r²SCAN+rVV10 run on ZnEt2 adsorbed on bare 4H-SiC(11-20), non-dissociative adsorption, θ = 0.93 nm⁻² (remark: at best metastable, as a reacted form is lower in r2SCAN+rVV10) finished: shortest adsorbate–surface Zn–Si distance = 2.57 Å, shortest adsorbate–surface C–Si distance = 2.01 Å, shortest adsorbate–surface Zn–C distance = 2.03 Å, largest adsorption-induced change in Zn-C bond length = 0.341 Å, largest adsorption-induced change in C-H bond length = 0.028 Å